Simulation summary

Formula  Space group  System  Theory  Remark  Result
interstitial O defect in the near-interface region of a SiO2/4H-SiC(11-20) stack  -  0.8 Å into the amorphous SiO2 from interface 2, bonded to 3 Si at charge +2, bonded to 2 Si at charge -2  DFT-r2SCAN  one site in one model; shallow levels aren't counted; includes a wider rearrangement of the stack; involves a charge that breaks a bond of the interface's own; probably a metastable form; the defect moves or rebonds away from this site; its depth differs with its charge  stable charge state at the VBM of 4H-SiC 2 e
a-InZnO (In:Zn = 1:5)  -  Zn atom (neighbours O at 1.86, 1.87 and 1.92 Å; nearest metal Zn at 2.75 Å; 2.21 Å from the defect) at an O vacancy (charge +2; the missing O was bonded to 4 Zn; nearest metals Zn at 2.2 Å, Zn at 2.2 Å, Zn at 2.3 Å, Zn at 2.6 Å and In at 2.9 Å)  LAK ΔSCF on r2SCAN geometries  not checked against measurements; a learned potential made the glass; without the cell's charged background, about 0.2 eV higher per unit of positive charge  Zn 2p core-level binding energy shift relative to the Zn average in the defect-free film 0.66 eV
diamond (C)  -  substitutional Ni atom, charge +1, spin 1/2, about C2v symmetry, nucleus: Ni with 4 C at 1.75 to 1.78 Å, part of the defect and with the most spin  DD-PBE0 on HSE06 geometries  transition-metal guests' couplings missed their lab check; much of the isotropic part may be the PAW potential's error; the orbital term is left out, and may be large  A_iso(⁶¹Ni) 5.81 MHz
β-Si3N4  P6_3/m, no. 176  Mg-for-Si substitution adjacent to a Ti-for-Si substitution, charge -1, C1 symmetry  PBEsol at r2SCAN's lattice  -  average Mg–N bond length over 3 bonds to the defect Mg 1.937 Å